First-principles data

r2SCAN run on SnInAg (11-20) surface (No. 160), thickness t = 5.0 Å finished: mean distance to the nearest neighbour = 2.814 Å, distance between the film's outermost nuclei = 3.675 Å, shortest distance between two atoms = 2.755 Å
r2SCAN run on BaIr2Sn2 (I4/mmm), (101) surface, 12.5 Å film finished: mean distance to the nearest neighbour = 2.703 Å, distance between the film's outermost nuclei = 12.03 Å, shortest distance between two atoms = 2.490 Å